SrCaAsBr (R3m) | r2SCAN+rVV10 shifted to the HSE06 gap | refractive index in the long-wavelength limit: 2.35 | high-frequency dielectric constant ε∞: 5.54 | real refractive index (589 nm): 2.72 | optical anisotropy Δn in the long-wavelength limit: 0.035 | birefringence at 589 nm: 0.193 | photon energy at which the direct absorption coefficient reaches 1 μm⁻¹: 2.21 eV
GdZrAu2Ga2 (P-6m2) | DFT (r2SCAN) | ρλ figure of merit along the worst transport axis: 23.0 ×10⁻¹⁶ Ω m² | degree of transport spin polarisation: 14 %